Computed values

According to r²SCAN + transition-state theory with a kT/h prefactor, model 3 of the (Si2O)≡Si• dangling bond near the Si(001)/SiO2 interface (0.7 Å into the Si from interface 2, total charge 0, reaction: Si• + H2O → Si-OH + H) (remark: one path at one site in one model; the bonds that change differ from those named; the released atom ends up bonded, not free; only one step of a longer route, starting from an intermediate; not checked against measurements) has a log10(k_rev/s⁻¹) with zero-point energy correction at 125 °C of 2.3 and a log10(k_rev/s⁻¹) with zero-point energy correction at 400 °C of 6.9. At the r²SCAN + transition-state theory with a kT/h prefactor level, an O vacancy near the Ge(001)/GeO2 boundary (model no. 2) (1.5 Å into the Ge from interface 1, total charge 0, reaction: Ge-Ge + H2O → Ge-OH + H-Ge) (remark: one path at one site in one model; the products have a lower arrangement; not checked against measurements) shows a log10(k_rev/s⁻¹) with zero-point energy correction at 125 °C of 5.8 and a log10(k_rev/s⁻¹) with zero-point energy correction at 400 °C of 8.9. At the r²SCAN+rVV10 + transition-state theory with a kT/h prefactor level, an O vacancy near the interface between amorphous SiO2 and monolayer MoS2, SiO2 on top (4.5 Å into the amorphous SiO2 from interface 1, total charge 0, reaction: Si-Si + H2O → Si-OH + H-Si) (remark: one path at one site in one model; may include a change elsewhere in the stack; the products have a lower arrangement; not checked against measurements) shows a log10(k_rev/s⁻¹) with zero-point energy correction at 125 °C of -20.6 and a log10(k_rev/s⁻¹) with zero-point energy correction at 400 °C of -6.7. At the r²SCAN+rVV10 + transition-state theory with a kT/h prefactor level, a germanium dangling bond with two Si back-bonds and one Ge back-bond near the SiO2/Si0.25Ge0.75(001) interface, Si0.25Ge0.75 relaxed (1.4 Å into the Si0.25Ge0.75 from interface 1, total charge 0, reaction: Ge• + NH3 → Ge-NH2 + H) (remark: one path at one site in one model; the released atom ends up bonded, not free; an end point may not be fully relaxed; the products have a lower arrangement; not checked against measurements) shows a log10(k_rev/s⁻¹) with zero-point energy correction at 125 °C of 5.2 and a log10(k_rev/s⁻¹) with zero-point energy correction at 400 °C of 8.6. According to r²SCAN+rVV10 + transition-state theory with a kT/h prefactor, an O dangling bond (backed by one Si) near the interface of SiO2 on Si0.5Ge0.5(001) strained to Si (5.3 Å into the amorphous SiO2 from interface 1, total charge 0, reaction: O-H + H′2 → O-H′ + HH′) (remark: one path at one site in one model; the products have a lower arrangement; the same calculation in HSE06 missed its lab check) has a log10(k_rev/s⁻¹) with zero-point energy correction at 125 °C of -22.1 and a log10(k_rev/s⁻¹) with zero-point energy correction at 400 °C of -7.6. At the HSE06 + transition-state theory with a kT/h prefactor level, a regular Si-Ge bond near the interface of SiO2 on Ge(001) (0.2 Å into the amorphous SiO2 from interface 2, total charge 0, reaction: Si-Ge + HF → Si-F + H-Ge) (remark: one path at one site in one model; an end point may not be fully relaxed; more than one step, with one saddle converged; not checked against measurements) shows a log10(k_rev/s⁻¹) with zero-point energy correction at 125 °C of -9.0 and a log10(k_rev/s⁻¹) with zero-point energy correction at 400 °C of 0.2. According to HISS + transition-state theory with a kT/h prefactor, a regular N site near the Si3N4/Si(001) interface (0.1 Å into the Si from interface 1, total charge +1, reaction: H in a bond of the channel → H on the interface's N) (remark: one path at one site in one model; the products have a lower arrangement; not checked against measurements) has a log10(k_rev/s⁻¹) with zero-point energy correction at 125 °C of -2.9 and a log10(k_rev/s⁻¹) with zero-point energy correction at 400 °C of 3.8. According to r²SCAN + transition-state theory with a kT/h prefactor, an O_3≡Si• dangling-bond centre near the interface of nitrided SiO2 on Si0.75Ge0.25(110) strained to Si (6.1 Å into the amorphous SiO2 from interface 1, total charge 0, reaction: Si• + H2O → Si-OH + H) (remark: one path at one site in one model; the bonds that change differ from those named; only one step of a longer route, starting from an intermediate; the products have a lower arrangement; not checked against measurements) has a log10(k_rev/s⁻¹) with zero-point energy correction at 125 °C of 3.4 and a log10(k_rev/s⁻¹) with zero-point energy correction at 400 °C of 7.5. According to HSE06 + transition-state theory with a kT/h prefactor, an O vacancy near the interface of HfO2 on Si(001) (1.0 Å into the amorphous HfO2 from interface 2, the lower (001) face of Si against HfO2, total charge 0, reaction: the O vacancy + H2 → 2 H on its cations) (remark: one path at one site in one model; the H2 is bound to the site; may include a change elsewhere in the stack; not checked against measurements) has a log10(k_rev/s⁻¹) with zero-point energy correction at 125 °C of -3.3 and a log10(k_rev/s⁻¹) with zero-point energy correction at 400 °C of 3.6. At the HISS + transition-state theory with a kT/h prefactor level, an N vacancy near the interface of SiO2 on the polar faces of GaN (5.9 Å into the GaN from interface 2, the N face, (000-1), of GaN against SiO2, total charge +1, reaction: the N vacancy + H2 → 2 H on its cations) (remark: one path at one site in one model; the H2 is bound to the site; not checked against measurements) shows a log10(k_rev/s⁻¹) with zero-point energy correction at 125 °C of -14.6 and a log10(k_rev/s⁻¹) with zero-point energy correction at 400 °C of -3.1. According to r²SCAN+rVV10 + transition-state theory with a kT/h prefactor, an As DB [one Al, one Ga, one In back-bonded] near the Al2O3/As-terminated In0.5Ga0.5As(001) interface (1.1 Å into the In0.5Ga0.5As from interface 1, the upper As-terminated (001) face of In0.5Ga0.5As against Al2O3, total charge 0, reaction: among the atoms of As-H + HF, a step that breaks As-H, Al-O and F-H and forms As-As, O-Al, O-Al, Al-O, Al-O and H-H) (remark: one path at one site in one model; a more direct path may be much lower; an end point may not be fully relaxed; may include a change elsewhere in the stack; not checked against measurements) has a log10(k_rev/s⁻¹) with zero-point energy correction at 125 °C of -5.8 and a log10(k_rev/s⁻¹) with zero-point energy correction at 400 °C of 2.1. According to RPBE + transition-state theory with a kT/h prefactor, a Si dangling bond back-bonded to three Si atoms near the Al2O3/Si(001) interface (0.9 Å into the Si from interface 1, the upper (001) face of Si against Al2O3, total charge 0, reaction: Si-H + NH3 → Si-NH2 + H2) (remark: one path at one site in one model; an end point may not be fully relaxed; more than one step, with one saddle converged; not checked against measurements) has a log10(k_rev/s⁻¹) with zero-point energy correction at 125 °C of -5.5 and a log10(k_rev/s⁻¹) with zero-point energy correction at 400 °C of 2.3. According to r²SCAN+rVV10 + transition-state theory with a kT/h prefactor, an O vacancy near the interface of amorphous HfO2 on amorphous SiO2 (1.3 Å into the amorphous HfO2 from interface 2, total charge 0, reaction: the O vacancy + H2 → 2 H on its cations) (remark: one path at one site in one model; not checked against measurements) has a log10(k_rev/s⁻¹) with zero-point energy correction at 125 °C of -15.8 and a log10(k_rev/s⁻¹) with zero-point energy correction at 400 °C of -3.8. At the HISS + transition-state theory with a kT/h prefactor level, a C dangling bond on a top-layer C_Si antisite back-bonded to three C atoms near the polar-face SiO2/4H-SiC interface (model 4) (0.9 Å into the 4H-SiC from interface 1, the Si face, (0001), of 4H-SiC against SiO2, total charge -1, reaction: C-H → bare C + H in a nearby bond) (remark: one path at one site in one model; the bonds that change differ from those named; the products have a lower arrangement; the same calculation in HSE06 missed its lab check) shows a log10(k_rev/s⁻¹) with zero-point energy correction at 125 °C of -5.4 and a log10(k_rev/s⁻¹) with zero-point energy correction at 400 °C of 2.3. At the HSE06 + transition-state theory with a kT/h prefactor level, an O vacancy near the amorphous Al2O3/β-Ga2O3(-201) interface (3.1 Å into the amorphous Al2O3 from interface 1, total charge +2, reaction: H in the O vacancy + H on a nearby anion → the vacancy + H2) (remark: one path at one site in one model; not checked against measurements) shows a log10(k_rev/s⁻¹) with zero-point energy correction at 125 °C of 10.4 and a log10(k_rev/s⁻¹) with zero-point energy correction at 400 °C of 11.7. At the r²SCAN+rVV10 + transition-state theory with a kT/h prefactor level, an O vacancy near the interface of SiO2 on the polar faces of Al0.25Ga0.75N (5.9 Å into the amorphous SiO2 from interface 1, the metal face, (0001), of Al0.25Ga0.75N against SiO2, total charge 0, reaction: among the atoms of Si-Si + H2, a step that breaks H-H and forms Si-H and Si-H) (remark: one path at one site in one model; a more direct path may be much lower; may include a change elsewhere in the stack; not checked against measurements) shows a log10(k_rev/s⁻¹) with zero-point energy correction at 125 °C of -41.2 and a log10(k_rev/s⁻¹) with zero-point energy correction at 400 °C of -18.9.